- rutile stannic oxide [P4₂/mnm], +3% biaxial strain in the (001) plane: PBEsol (remark: without LO-TO splitting) highest-frequency Γ mode without LO–TO splitting 685 1/cm [measured: unstrained SnO2 (rutile, P42/mnm): highest zone-centre phonon = 776 cm⁻¹ (single crystal, B2g, Raman)]
- NaNdO2 [I41/amd], on the lattice of NaGdO2: PBE (remark: without LO-TO splitting) highest-frequency Γ mode without LO–TO splitting 497 1/cm